{"formula": "amorphous HfO2 with 6.7 OH per nm²", "case": "reaction O-H* + HfCl4 → O-HfCl3* + HCl at a full inhibitor layer of acetylacetone (enol) (bound by Hacac + OH* → C5H7O2* + H2O; 3.3 per nm²), 1.19 nm² cell, gas at 10 Pa", "xc": "transition-state theory on rev-vdW-DF2//r2SCAN+rVV10", "remark": "not checked against measurements; from a constrained structure, not a true saddle; one patch of a glass that a learned potential made; the top may be a constrained point on the way into the layer; with estimated vibrations", "log10 of the net turnover frequency in s⁻¹ at 150 °C, neglecting competing reactions": -8.7, "log10 of the net turnover frequency in s⁻¹ at 250 °C, neglecting competing reactions": -7.4, "log10 of the net turnover frequency in s⁻¹ at 350 °C, neglecting competing reactions": -6.4}
{"formula": "bare Cu(111)", "case": "reaction [C4H9S]* + Hf(NO3)4 → NO3* + [C4H9S]Hf(NO3)3 at a full inhibitor layer of butanethiol (bound by BuSH → C4H9S* + ½ H2; 6.1 per nm²), less one molecule per cell,, 1.48 nm² cell, gas at 10 Pa", "xc": "transition-state theory on rev-vdW-DF2//r2SCAN+rVV10", "remark": "not checked against measurements; from a constrained structure, not a true saddle; the adsorbed precursor is ionized, so this holds only at about one per cell; the products lie above the transition state; with estimated vibrations", "log10 of the net turnover frequency in s⁻¹ at 150 °C, neglecting competing reactions": -21.9, "log10 of the net turnover frequency in s⁻¹ at 250 °C, neglecting competing reactions": -17.9, "log10 of the net turnover frequency in s⁻¹ at 350 °C, neglecting competing reactions": -15.2}
{"formula": "W(110) (clean surface)", "case": "reaction Mo(PhEt)2 → C16H19Mo* + H* (by C-H scission; Mo(PhEt)2 = bis(ethylbenzene)molybdenum) at a full inhibitor layer of butanal (bound by butanal → C4H7O* + ½ H2; 4.0 per nm²), less one molecule per cell,, in-plane cell area 1.48 nm², pressure of the gas 10 Pa", "xc": "transition-state theory on r2SCAN+rVV10", "remark": "not checked against measurements; assumes that the H is carried off; with estimated vibrations", "log10 of the net turnover frequency in s⁻¹ at 150 °C, neglecting competing reactions": 4.1, "log10 of the net turnover frequency in s⁻¹ at 250 °C, neglecting competing reactions": 3.3, "log10 of the net turnover frequency in s⁻¹ at 350 °C, neglecting competing reactions": 2.4}
{"formula": "methylated amorphous SiO2 (a model of SiOCH), with 2.8 Si-CH3 and 1.4 OH per nm², carrying the product of O-H* + RuCp2 → O-Ru(C5H5)* + CpH", "case": "reaction Ru(C5H5)* + H2 → RuH(C5H5)* + H* (with that H on an atom that held the fragment), in-plane cell area 1.45 nm², pressure of the gas 10 Pa", "xc": "transition-state theory on r2SCAN+rVV10", "remark": "not checked against measurements; one patch of a glass that a learned potential made; the product can fall back, so it assumes a further step that takes 1 s; the slab may have a lower form", "log10 of the net turnover frequency in s⁻¹ at 150 °C, neglecting competing reactions": -16.1, "log10 of the net turnover frequency in s⁻¹ at 250 °C, neglecting competing reactions": -14.9, "log10 of the net turnover frequency in s⁻¹ at 350 °C, neglecting competing reactions": -14.2, "log10 of the net turnover frequency in s⁻¹ at 450 °C, neglecting competing reactions": -13.6}
{"formula": "amorphous Si3N4 with 4.3 NH2 and 4.3 NH per nm²", "case": "reaction SiMe2Cl2 → SiC2H6Cl* + Cl* (SiMe2Cl2 = dichlorodimethylsilane), 1.16 nm² cell, gas at 10 Pa", "xc": "transition-state theory on rev-vdW-DF2//r2SCAN+rVV10", "remark": "this method missed its lab check on sticking probabilities; its edge-sharing tetrahedra may be unusually reactive; one patch of a glass that a learned potential made; the product can fall back, so it assumes a further step that takes 1 s; the slab has a lower form; with estimated vibrations", "log10 of the net turnover frequency in s⁻¹ at 150 °C, neglecting competing reactions": -5.3, "log10 of the net turnover frequency in s⁻¹ at 250 °C, neglecting competing reactions": -6.8, "log10 of the net turnover frequency in s⁻¹ at 350 °C, neglecting competing reactions": -7.9, "log10 of the net turnover frequency in s⁻¹ at 450 °C, neglecting competing reactions": -8.7}
{"formula": "Ru(0001) (clean surface)", "case": "reaction RuO4 → RuO3* + O* at a full inhibitor layer of aniline (bound by aniline → C6H6N* + ½ H2; 1.9 per nm²), in-plane cell area 1.57 nm², pressure of the gas 10 Pa", "xc": "transition-state theory on r2SCAN+rVV10", "remark": "not checked against measurements; an upper limit; with estimated vibrations", "log10 of the net turnover frequency in s⁻¹ at 150 °C, neglecting competing reactions": 4.3, "log10 of the net turnover frequency in s⁻¹ at 250 °C, neglecting competing reactions": 4.3, "log10 of the net turnover frequency in s⁻¹ at 350 °C, neglecting competing reactions": 4.2}
{"formula": "a-Al2O3 with a surface OH coverage of 7.2 per nm²", "case": "reaction OH* + FC6H4NH2 → C6H5FN* + H2O, in-plane cell area 1.11 nm², pressure of the gas 10 Pa", "xc": "transition-state theory on optB88-vdW//r2SCAN+rVV10", "remark": "r2SCAN+rVV10 missed its lab check on sticking probabilities; one patch of a glass that a learned potential made; the slab has a lower form", "log10 of the net turnover frequency in s⁻¹ at 150 °C, neglecting competing reactions": -4.3, "log10 of the net turnover frequency in s⁻¹ at 250 °C, neglecting competing reactions": -2.0, "log10 of the net turnover frequency in s⁻¹ at 350 °C, neglecting competing reactions": -1.9, "log10 of the net turnover frequency in s⁻¹ at 450 °C, neglecting competing reactions": -1.9}
{"formula": "Mo(110) (clean surface)", "case": "reaction [C6H17N2Si]* + MoCp2H2 → H* + [C6H17N2Si]MoH(C5H5)2* (MoCp2H2 = bis(cyclopentadienyl)dihydridomolybdenum) at a full inhibitor layer of bis(dimethylamino)dimethylsilane (bound by SiMe2(NMe2)2 → SiC6H17N2* + ½ H2; 2.0 per nm²), in-plane cell area 1.54 nm², pressure of the gas 10 Pa", "xc": "transition-state theory on r2SCAN+rVV10", "remark": "not checked against measurements; a structure isn't fully relaxed; from a constrained structure, not a true saddle; other bonds change too; the final products' energy is unknown; with estimated vibrations", "log10 of the net turnover frequency in s⁻¹ at 150 °C, neglecting competing reactions": -30.1, "log10 of the net turnover frequency in s⁻¹ at 250 °C, neglecting competing reactions": -24.6, "log10 of the net turnover frequency in s⁻¹ at 350 °C, neglecting competing reactions": -20.8}
{"formula": "bare TiN(100)", "case": "reaction [C5H9O2]* + Ru(tmm)(CO)3 → [C5H9O2]Ru(tmm)(CO)2* + CO (Ru(tmm)(CO)3 = tricarbonyl(trimethylenemethane)ruthenium) at a full inhibitor layer of pivalic acid (bound by tBuCOOH → C5H9O2* + ½ H2; 3.9 per nm²), 1.78 nm² cell, gas at 10 Pa", "xc": "transition-state theory on rev-vdW-DF2//r2SCAN+rVV10", "remark": "not checked against measurements; from a constrained structure, not a true saddle; its electronic state is in doubt; the final products' energy is unknown; the reference layer relaxed to a lower form; with estimated vibrations", "log10 of the net turnover frequency in s⁻¹ at 150 °C, neglecting competing reactions": -109.2, "log10 of the net turnover frequency in s⁻¹ at 250 °C, neglecting competing reactions": -88.8, "log10 of the net turnover frequency in s⁻¹ at 350 °C, neglecting competing reactions": -74.9}